a bilayer of HfSSe (S-Hf-Se from the bottom) on ZrS2 sliding from AbC AcB to AbC BaC stacking, sites lettered from the bottom, anions in capitals, strained to a common lattice
functional: LDA
remark: not checked against measurements
peak interlayer shear stress (out of AbC AcB stacking): 238 MPa

HfSSe-on-HfS2 bilayer, with the HfSSe layer ordered S-Hf-Se upward, going from AbC AcB to AbC BaC stacking by sliding, sites lettered from the bottom, anions in capitals, strained to a common lattice
functional: LDA
remark: not checked against measurements
peak interlayer shear stress (out of AbC BaC stacking): 243 MPa

a parallel bilayer of SnS2 on GaS sliding from AbbA BcA to AbbA CaB stacking, sites lettered from the bottom, anions in capitals, strained to a common lattice
functional: optB86b-vdW
remark: not checked against measurements
peak interlayer shear stress (out of AbbA BcA stacking): 313 MPa

untwisted (0°) bilayer of MgBr2 atop HfSe2 under in-plane interlayer translation from AbC AbC to AbC BcA, sites lettered from the bottom, anions in capitals, strained to a common lattice
functional: LDA
remark: not checked against measurements
peak interlayer shear stress (out of AbC AbC stacking): 332 MPa

an antiparallel bilayer of CdI2-type ZnCl2 on HfS2 sliding from AbC AcB to AbC BaC stacking, sites lettered from the bottom, anions in capitals, strained to a common lattice
functional: LDA
remark: not checked against measurements
peak interlayer shear stress (out of AbC AcB stacking): 336 MPa

a bilayer of boron phosphide on MoSSe (S-Mo-Se from the bottom) sliding from AbA Ba to AbA Cb stacking, sites lettered from the bottom, anions in capitals, strained to a common lattice
functional: LDA
remark: not checked against measurements
peak interlayer shear stress (out of AbA Cb stacking): 603 MPa